Q: What does r2SCAN give for TiNi2In5 [I4/mmm] (remark: metallic, and in good metals electrons carry most of the heat)?
A: The K/μ is 2.13, the longitudinal wave velocity is 4.26 km s⁻¹, the shear wave velocity is 2.29 km s⁻¹, the average elastic wave velocity v_m is 2.56 km s⁻¹, the Debye temperature θ_D is 290 K and the amorphous limit of the lattice thermal conductivity is 0.71 W/(m·K).

Task: estimate the r2SCAN result for Nb₅Ir₄Zn [P4/mmm, No. 123] (remark: metallic, and in good metals electrons carry most of the heat).
Answer: K/μ 2.38, longitudinal wave velocity 5.20 km s⁻¹, shear wave velocity 2.70 km s⁻¹, average elastic wave velocity v_m 3.02 km s⁻¹, Debye temperature θ_D 358 K and amorphous limit of the lattice thermal conductivity 0.93 W/(m·K)